## monoclinic Mg<sub>2</sub>Se<sub>4</sub>Sn (P2/m), Ag interstitial
r²SCAN+rVV10 results
change in total magnetic moment of the cell on adding one Ag atom: 0.00 μB